Calculated properties

## TiRbCsF$_6$ (P312, trigonal)
r2SCAN results
average Bader charge of Cs: 0.95 e
average Bader charge of Rb: 0.92 e
average Bader charge of Ti: 2.54 e
average Bader charge of F: -0.74 e